{"formula": "SiO2 on the polar planes of SiC (4H polytype)", "case": "added C atom (bonded to 1 O at 1.21 Å and 2 Si at 1.91 Å; 2.2 Å into the amorphous SiO2 from the interface at the C face (000-1) of 4H-SiC) at interstitial C (charge 0; 2.2 Å into the amorphous SiO2 from the interface at the C face (000-1) of 4H-SiC) in a stack", "xc": "HSE", "remark": "one small model of the interface; atoms move off their sites", "intrinsic-atomic-orbital (IAO) charge of C (ground state) [e]": -0.16}